First-principles data

At the CCSD(T)//ωB97X-D3(BJ) level, gaseous NI2 (name: nitrogen diiodide) (remark: not checked against measurements; a ground state's spin is unsure) shows an adiabatic ionisation potential (AIP) of 8.95 eV.
At the B2GP-PLYP-D3(BJ)//ωB97X-D3(BJ) level, gaseous Ta(NH2) (name: amidotantalum) (remark: not checked against measurements; spin-contaminated; a ground state's spin is unsure) shows an adiabatic ionisation potential (AIP) of 6.88 eV.